Task: estimate the CCSD(T)//PBE0-D3(BJ) result for the gas-phase reaction SiH3OCH(CH2N(CH3)2)(CH3) → Hdmap + SiH2 (Hdmap: 1-dimethylamino-2-propanol) (remark: not checked against measurements).
Answer: reaction enthalpy at 298 K 312.0 kJ/mol

Q: What does r²SCAN-D4//ωB97X-D3(BJ) give for the gas-phase silylation CoCp(CO)2 + SiH4 → Co(SiH3)(CO)2 + CpH (remark: not checked against measurements; a ground state's spin is unsure)?
A: The reaction enthalpy at 298 K is 234.4 kJ/mol.

Q: What does ωB97M-V//ωB97X-D3(BJ) give for the gas-phase reaction Ru(EtCp)(dmpd) + Si(NH2)4 → Ru(NHSi(NH2)3)(EtCp) + Hdmpd (second reactant: a molecular model of an amino group; surface modeled: silicon nitride; Hdmpd: 2,4-dimethyl-1,3-pentadiene, dmpd: 2,4-dimethylpentadienyl) (remark: not checked against measurements; the new group bends back onto the metal, which a surface may not allow)?
A: The reaction enthalpy at 298 K is 122.5 kJ/mol, the Gibbs energy of reaction at 100 °C and 1 bar is 101.5 kJ/mol, the Gibbs energy of reaction at 200 °C and 1 bar is 97.1 kJ/mol, the Gibbs energy of reaction at 300 °C and 1 bar is 93.0 kJ/mol and the Gibbs energy of reaction at 400 °C and 1 bar is 89.1 kJ/mol.

Q: What does ωB97M-V//PBE0-D3(BJ) give for the gas-phase reaction Rh(thd)(CO)2 + H2 → RhH(CO)2 + Hthd (thd: 2,2,6,6-tetramethyl-3,5-heptanedionato) (remark: not checked against measurements)?
A: The reaction enthalpy at 298 K is 141.3 kJ/mol, the Gibbs energy of reaction at 298 K and 1 bar is 113 kJ/mol, the Gibbs energy of reaction at 500 K and 1 bar is 93 kJ/mol and the Gibbs energy of reaction at 700 K and 1 bar is 74 kJ/mol.

Task: estimate the r²SCAN-D4//ωB97X-D3(BJ) result for the gas-phase reaction HN(CH3)2 + SiCl(OSiH3)3 → HCl + Si(OSiH3)3(N(CH3)2) (second reactant: a molecular model of a chloride; surface modeled: silica) (remark: not checked against measurements).
Answer: reaction enthalpy at 298 K 28.5 kJ/mol

Q: What does ωB97M-V//PBE0-D3(BJ) give for the gas-phase reaction Co(acac)3 + H2O → Co(OH)(acac)2 + Hacac (acac: acetylacetonato) (remark: not checked against measurements; a ground state's spin is unsure)?
A: The reaction enthalpy at 298 K is 132.7 kJ/mol, the Gibbs energy of reaction at 298 K and 1 bar is 105 kJ/mol, the Gibbs energy of reaction at 500 K and 1 bar is 84 kJ/mol and the Gibbs energy of reaction at 700 K and 1 bar is 64 kJ/mol.

Q: What does ωB97M(2)//PBE0-D3(BJ) give for the gas-phase reaction RhCp(chd) + NH3 → Rh(NH2)(chd) + CpH (chd: 1,3-cyclohexadiene) (remark: not checked against measurements)?
A: The reaction enthalpy at 298 K is 222.9 kJ/mol.

Task: estimate the r²SCAN+rVV10//PBE0-D3(BJ) result for the gas-phase reaction MoO2I → MoOI + O (remark: not checked against measurements).
Answer: reaction enthalpy at 298 K 634.8 kJ/mol

Q: What does RPBE//PBE0-D3(BJ) give for the gas-phase reaction Rh(CH2CHCHCH2)Cp → Rh(CH2CHCHCH2) + Cp (remark: not checked against measurements)?
A: The reaction enthalpy at 298 K is 365.0 kJ/mol.

Q: What does PW6B95-D3(BJ)//ωB97X-D3(BJ) give for the gas-phase ligand exchange GeCl4 + AlH(CH3)2 → GeHCl3 + Al(CH3)2Cl (remark: not checked against measurements)?
A: The reaction enthalpy at 298 K is -113.6 kJ/mol.

Task: estimate the CCSD(T)//PBE0-D3(BJ) result for the gas-phase reaction CH2NH → HCN + H2 (remark: not checked against measurements).
Answer: reaction enthalpy at 298 K 41.9 kJ/mol

Task: estimate the CCSD(T)//ωB97X-D3(BJ) result for the gas-phase silylation SiH3Cl + SiH4 → Si2H6 + HCl (remark: not checked against measurements).
Answer: reaction enthalpy at 298 K 87.7 kJ/mol

Task: estimate the CCSD(T)//PBE0-D3(BJ) result for the gas-phase reaction AsH2Et → AsH + C2H6 (remark: not checked against measurements).
Answer: reaction enthalpy at 298 K 120.8 kJ/mol

Task: estimate the CCSD(T)//PBE0-D3(BJ) result for the gas-phase reaction InMe2Cl + HF → InMeFCl + CH4 (remark: not checked against measurements).
Answer: reaction enthalpy at 298 K -75.2 kJ/mol

Q: What does PBE0-D3(BJ) give for the gas-phase reaction SiMe3(OEt) + HF → SiMe2F(OEt) + CH4?
A: The reaction enthalpy at 298 K is -151.3 kJ/mol and the reaction entropy at 298 K and 1 bar is 2 J/(mol K).

Task: estimate the ωB97M(2)//PBE0-D3(BJ) result for the gas-phase reaction Sc(OiPr)3 + H2O → Sc(OH)(OiPr)2 + iPrOH (remark: not checked against measurements).
Answer: reaction enthalpy at 298 K 10.1 kJ/mol

Task: estimate the PW6B95-D3(BJ)//ωB97X-D3(BJ) result for the formation of Mo(HCOO)(OH)Cl2 from MoO2Cl2 and HCHO via gas-phase addition (remark: not checked against measurements).
Answer: reaction enthalpy at 298 K -49.8 kJ/mol

Q: What does ωB97M-V//PBE0-D3(BJ) give for the gas-phase reaction SiMe3(NC4H8) + HF → SiMe2F(NC4H8) + CH4 (NC4H8: pyrrolidino)?
A: The reaction enthalpy at 298 K is -162.4 kJ/mol, the Gibbs energy of reaction at 298 K and 1 bar is -161 kJ/mol, the Gibbs energy of reaction at 500 K and 1 bar is -160 kJ/mol and the Gibbs energy of reaction at 700 K and 1 bar is -157 kJ/mol.

Q: What does ωB97M(2)//PBE0-D3(BJ) give for the gas-phase reaction AsH2(vinyl) → AsH3 + C2H2 (remark: not checked against measurements)?
A: The reaction enthalpy at 298 K is 142.4 kJ/mol.

Q: What does r²SCAN-D4//ωB97X-D3(BJ) give for the gas-phase silylation Al(CH3)3 + SiHCl3 → Al(SiCl3)(CH3)2 + CH4 (remark: not checked against measurements)?
A: The reaction enthalpy at 298 K is -18.5 kJ/mol.

Q: What does rev-vdW-DF2//PBE0-D3(BJ) give for the gas-phase reaction Ti(CH3)2Cp2 → Ti(CH3)Cp2 + CH3?
A: The reaction enthalpy at 298 K is 198.3 kJ/mol.

Task: estimate the r²SCAN+rVV10//PBE0-D3(BJ) result for the gas-phase reaction MoH2(EtCp)2 → Mo(EtCp)2 + H2 (remark: not checked against measurements).
Answer: reaction enthalpy at 298 K 113.2 kJ/mol

Task: estimate the CCSD(T)//PBE0-D3(BJ) result for the gas-phase reaction InMe2Cl + NH3 → InMeCl(NH2) + CH4 (remark: not checked against measurements).
Answer: reaction enthalpy at 298 K -31.4 kJ/mol

Q: What does r²SCAN-D4//PBE0-D3(BJ) give for the gas-phase reaction SiH2(NEt2)2 + NH3 → SiH(NH2)(NEt2)2 + H2?
A: The reaction enthalpy at 298 K is -59.8 kJ/mol.